DFT results

Task: estimate the r2SCAN+SOC result for PbSi11 [P3m1].
Answer: volume per atom 21 Å^3/atom

Q: What does DFT-PBEsol give for layered perovskite Sr2VO4?
A: The total magnetic moment per atom is 0.1 μB/atom.